Q: What does r²SCAN give for Ba5O10H2 (space group C2, no. 5)?
A: The ΔHf is -2.03 eV/atom.

Q: What does r²SCAN give for orthorhombic MgCsH3?
A: The ΔHf is -0.34 eV/atom.

Task: estimate the r2SCAN+rVV10 result for SnAg2Br6 (space group P-31m, no. 162).
Answer: ΔHf -0.61 eV/atom

Task: estimate the r2SCAN+rVV10 result for ScTlP2S7 (space group C2, no. 5).
Answer: ΔHf -0.79 eV/atom

Task: estimate the r²SCAN result for CdSbO2F (space group P2_1/m, no. 11).
Answer: ΔHf -1.72 eV/atom

Task: estimate the r²SCAN result for RuSi4P4 (space group P2_1, no. 4).
Answer: ΔHf -0.32 eV/atom

Q: What does r²SCAN give for BeCsPO4 (space group Pnma, no. 62)?
A: The ΔHf is -2.69 eV/atom.

Q: What does r2SCAN+D4 give for PBr4Cl3 (space group P2_1/m, no. 11)?
A: The ΔHf is -0.48 eV/atom.